DFT results

Crystal	Space group	Functional	Stiffness matrix element C44 [GPa]	Stiffness matrix element C55 [GPa]	Stiffness matrix element C66 [GPa]
SrCu6Al	#71	r2SCAN	47.6	34.2	28.3